First-principles data

[r2SCAN] Ba1 Cd1 F1 Sb1(100) surface in No. 129, 9.1 Å thin film: mean nearest-neighbour (NN) spacing = 2.704 Å, separation of the film's two opposite outermost atomic planes = 7.213 Å, separation of the closest pair of atoms = 2.506 Å
[PBEsol] hexagonal close-packed nickel(0001) surface, 8.0 Å thin film: mean nearest-neighbour (NN) spacing = 2.433 Å, separation of the film's two opposite outermost atomic planes = 5.974 Å, separation of the closest pair of atoms = 2.433 Å
[PBEsol] zinc(II) selenide(110) surface, 10.0 Å thin film: mean nearest-neighbour (NN) spacing = 2.402 Å, separation of the film's two opposite outermost atomic planes = 8.307 Å, separation of the closest pair of atoms = 2.376 Å
[PBE+D3(BJ)] 1T-tin(IV) sulfide, isolated sheet, 2 layers thick: mean nearest-neighbour (NN) spacing = 2.584 Å, out-of-plane distance between the outermost atoms = 8.789 Å, avg. interlayer spacing = 5.825 Å
[PBEsol] C4 Si3 Ta1(11-20) surface in No. 156, 7.9 Å thin film: mean nearest-neighbour (NN) spacing = 1.863 Å, separation of the film's two opposite outermost atomic planes = 6.642 Å, separation of the closest pair of atoms = 1.770 Å
[PBE] Hf2 N2 S1(11-20) surface in No. 194, 5.4 Å thin film: mean nearest-neighbour (NN) spacing = 2.153 Å, separation of the film's two opposite outermost atomic planes = 6.240 Å, separation of the closest pair of atoms = 2.039 Å
[PBEsol] ordered Ta0.5Nb0.5N(11-20) surface in No. 187, 7.4 Å thin film: mean nearest-neighbour (NN) spacing = 2.090 Å, separation of the film's two opposite outermost atomic planes = 5.859 Å, separation of the closest pair of atoms = 1.998 Å
[PBEsol] copper germanium selenide(010) surface in No. 9, 5.9 Å thin film: mean nearest-neighbour (NN) spacing = 2.380 Å, separation of the film's two opposite outermost atomic planes = 4.420 Å, separation of the closest pair of atoms = 2.364 Å
[PBEsol] Co1 Ni1 Pt2(110) surface in No. 47, 4.3 Å thin film: mean nearest-neighbour (NN) spacing = 2.530 Å, separation of the film's two opposite outermost atomic planes = 2.164 Å, separation of the closest pair of atoms = 2.486 Å
[PBEsol] orthorhombic palladium monogermanide(001) surface, 9.3 Å thin film: mean nearest-neighbour (NN) spacing = 2.484 Å, separation of the film's two opposite outermost atomic planes = 8.209 Å, separation of the closest pair of atoms = 2.471 Å
[PBEsol] Ga3PAs2 in I-4m2, (100) surface, 4.0 Å film: mean nearest-neighbour (NN) spacing = 2.345 Å, separation of the film's two opposite outermost atomic planes = 3.497 Å, separation of the closest pair of atoms = 2.276 Å
[PBE] tetragonal strontium titanium oxide(100) surface, 11.1 Å thin film: mean nearest-neighbour (NN) spacing = 2.001 Å, separation of the film's two opposite outermost atomic planes = 10.40 Å, separation of the closest pair of atoms = 1.766 Å
[PBE] Gd1 Pd1 Ru1 Si2(100) surface in No. 119, 8.2 Å thin film: mean nearest-neighbour (NN) spacing = 2.519 Å, separation of the film's two opposite outermost atomic planes = 6.359 Å, separation of the closest pair of atoms = 2.357 Å
[r2SCAN] Al1 B1 N2(010) surface in No. 8, 4.0 Å thin film: mean nearest-neighbour (NN) spacing = 1.516 Å, separation of the film's two opposite outermost atomic planes = 3.000 Å, separation of the closest pair of atoms = 1.310 Å
[PBE+D3(BJ)] Hf1 Se1 Te1 in No. 156, isolated sheet, 2 layers thick: mean nearest-neighbour (NN) spacing = 2.737 Å, out-of-plane distance between the outermost atoms = 9.771 Å, avg. interlayer spacing = 6.392 Å
[PBE] Co1 Hf1 Ni1 Si2(100) surface in No. 119, 5.6 Å thin film: mean nearest-neighbour (NN) spacing = 2.336 Å, separation of the film's two opposite outermost atomic planes = 4.189 Å, separation of the closest pair of atoms = 2.192 Å
[PBEsol] CaCl2, (111) film, about 8 Å thick, with I for the outermost Cl: mean nearest-neighbour (NN) spacing = 2.963 Å, out-of-plane distance between the outermost atoms = 7.130 Å, nearest-neighbour separation between a substitutional atom and the host film = 3.178 Å
[r2SCAN] Hf3CN2 in Immm, (001) surface, 4.8 Å film: mean nearest-neighbour (NN) spacing = 2.220 Å, separation of the film's two opposite outermost atomic planes = 3.080 Å, separation of the closest pair of atoms = 2.209 Å
[r2SCAN] ordered Mg0.2Zn0.8Te(11-20) surface in No. 160, 6.5 Å thin film: mean nearest-neighbour (NN) spacing = 2.615 Å, separation of the film's two opposite outermost atomic planes = 4.944 Å, separation of the closest pair of atoms = 2.580 Å
[r2SCAN] B2 RuTi(110) surface, 12.9 Å thin film: mean nearest-neighbour (NN) spacing = 2.606 Å, separation of the film's two opposite outermost atomic planes = 10.89 Å, separation of the closest pair of atoms = 2.514 Å
[PBEsol] tetragonal NiZn(110) surface, 9.4 Å thin film: mean nearest-neighbour (NN) spacing = 2.451 Å, separation of the film's two opposite outermost atomic planes = 7.711 Å, separation of the closest pair of atoms = 2.404 Å
[PBE] hcp Hf in P63/mmc, (10-10) surface, 11.1 Å film: mean nearest-neighbour (NN) spacing = 3.095 Å, separation of the film's two opposite outermost atomic planes = 9.031 Å, separation of the closest pair of atoms = 3.087 Å
[PBE] niobium arsenide(100) surface in No. 109, 3.5 Å thin film: mean nearest-neighbour (NN) spacing = 2.528 Å, separation of the film's two opposite outermost atomic planes = 4.989 Å, separation of the closest pair of atoms = 2.485 Å
[PBE] zinc silicon nitride(11-20) surface in No. 160, 4.6 Å thin film: mean nearest-neighbour (NN) spacing = 1.753 Å, separation of the film's two opposite outermost atomic planes = 3.657 Å, separation of the closest pair of atoms = 1.644 Å
[PBEsol] YScIn2N4 in C2/m, (010) surface, 8.3 Å film: mean nearest-neighbour (NN) spacing = 2.213 Å, separation of the film's two opposite outermost atomic planes = 6.689 Å, separation of the closest pair of atoms = 2.089 Å
[r2SCAN] SC16 gallium(III) arsenide(001) surface in No. 205, 3.5 Å thin film: mean nearest-neighbour (NN) spacing = 2.396 Å, separation of the film's two opposite outermost atomic planes = 2.213 Å, separation of the closest pair of atoms = 2.396 Å
[PBEsol] N3 V2(10-10) surface in No. 164, 7.2 Å thin film: mean nearest-neighbour (NN) spacing = 1.684 Å, separation of the film's two opposite outermost atomic planes = 5.900 Å, separation of the closest pair of atoms = 1.285 Å
[PBEsol] Al2 Ba3 Si2(010) surface in No. 71, 12.5 Å thin film: mean nearest-neighbour (NN) spacing = 2.896 Å, separation of the film's two opposite outermost atomic planes = 10.10 Å, separation of the closest pair of atoms = 2.499 Å
[LDA] niobium diarsenide(100) surface in No. 12, 16.2 Å thin film: mean nearest-neighbour (NN) spacing = 2.587 Å, separation of the film's two opposite outermost atomic planes = 14.46 Å, separation of the closest pair of atoms = 2.454 Å
[PBE] Ga6 Ti1 W1(010) surface in No. 12, 5.7 Å thin film: mean nearest-neighbour (NN) spacing = 2.674 Å, separation of the film's two opposite outermost atomic planes = 4.175 Å, separation of the closest pair of atoms = 2.555 Å
[PBEsol] ordered Sc0.5Ga0.5N(11-20) surface in No. 166, 7.8 Å thin film: mean nearest-neighbour (NN) spacing = 2.064 Å, separation of the film's two opposite outermost atomic planes = 6.207 Å, separation of the closest pair of atoms = 2.042 Å
[PBEsol] Al2 Co1 Mn1(110) surface in No. 123, 7.9 Å thin film: mean nearest-neighbour (NN) spacing = 2.438 Å, separation of the film's two opposite outermost atomic planes = 6.163 Å, separation of the closest pair of atoms = 2.389 Å